According to ωB97X-V, the transition state of the gas-phase ligand exchange Ru(acac)2(CO)2 + AlH3 → RuH(acac)(CO)2 + AlH2(acac) (singlet path, step 1 of 2; acac: acetylacetonate) has a r_Ru–O (bond cleaved in the reaction) of 2.12 Å, a MBO of the Ru–O bond that breaks in the reaction of 0.45, a r_Al–H (bond cleaved in the reaction) of 1.64 Å, a MBO of the Al–H bond that breaks in the reaction of 0.73, a Ru-H bond distance (bond that forms during the reaction) of 2.47 Å and a MBO of the Ru–H bond that forms in the reaction of 0.17.